First-principles data

gaseous NiCl2(NHMe2), name: dichloro(dimethylamine)nickel | ωB97M-V//ωB97X-D3(BJ) (remark: spin-contaminated) | proportion of Cl 3p character in the vertically ionised molecular orbital: 38 % | proportion of N 2p character in the vertically ionised molecular orbital: 28 % | proportion of Ni 3d character in the vertically ionised molecular orbital: 20 % | proportion of H 1s character in the vertically ionised molecular orbital: 5 % | r_rms of the orbital vacated on vertical ionisation: 2.1 Å
pseudomorphic Ir on Al(111) | r2SCAN+rVV10 | in-plane biaxial strain relative to the film's own bulk fcc (111) (positive = tensile): 4.1 %
4H-SiC (space group P63mc), P on Si's site next to interstitial C, 4H polytype, charge +1, spin 1, on the hexagonal site of Si, about Cs symmetry, nucleus: Si with 4 C at 1.79 to 1.88 Å, 1.79 Å from the atom with the most spin, mean of 2 alike | r2SCAN on HSE06 geometries | net spin within the atom's Voronoi cell: 0.044 electrons
gas-phase dissociative electron attachment e⁻ + EtCHO → CH2CHO⁻ + CH3, parent molecule: propanal | r2SCAN-D4//ωB97X-D3(BJ) (remark: not checked against measurements) | minimum energy thermochemically required for the reaction at 0 K: 1.46 eV
Ge(001)-(2×1):H surface, apart from the reacting sites, reaction SiH3* + H* → SiH2* + H2(g) (elimination from an adsorbed fragment; the group's H leaves with the other site's H) at neighbouring atoms of two dimers in one row (Ge-SiH3 and Ge-H), A = 2.56 nm² per surface cell | r2SCAN+rVV10 (remark: not checked against measurements; may be too high, as the path was followed without spin) | reaction barrier: 2.51 eV
PtBr(CO)⁺ formation from gas-phase PtBr₂(CO) (e⁻ + PtBr₂(CO) → PtBr(CO)⁺ + Br + 2e⁻) | ωB97M-V//ωB97X-D3(BJ) (remark: not checked against measurements) | minimum energy thermochemically required for the reaction at 0 K: 11.60 eV
gas-phase ion-pair formation e⁻ + AcOEt → CH3CHOC(O)CH3⁺ + H⁻ + e⁻, parent molecule: ethyl acetate | CCSD(T)//ωB97X-D3(BJ) (remark: not checked against measurements) | minimum energy thermochemically required for the reaction at 0 K: 10.06 eV
a free-standing (101) film of 16 cation layers cut from polar orthorhombic (Pca21) Hf0.5Zr0.5O2, polar axis c, Hf and Zr in alternate planes, bare | r2SCAN+rVV10 (remark: not checked against measurements; unsure, as the film's gap is nearly or fully closed in r2SCAN+rVV10; includes the effect of the field from its faces' net charge; it may have no barrier to the lower form; only metastable) | surface excess energy per unit area relative to the parent crystal, averaged over both sides: 2.445 J/m² | E_rel (reference: bulk monoclinic P21/c): 389.7 meV per cation | E − E_min (E_min: lowest energy found for this film): 63 meV per cation